r2SCAN meta-GGA run on InGaZnO4 in the amorphous state, 11 O atoms (those within 4 Å of the defect) at an O vacancy holding one H (charge +1; as H on metal; the missing O was bonded to 2 In, 1 Ga and 1 Zn; nearest metals Ga at 2.0 Å, In at 2.3 Å, Zn at 2.3 Å, In at 2.4 Å and Zn at 3.3 Å) (remark: not checked against measurements; a learned potential made the glass; without the cell's charged background, about 0.2 eV higher per unit of positive charge) finished: average initial-state O 1s core-level binding energy shift relative to the same atoms in the defect-free structure = 0.26 eV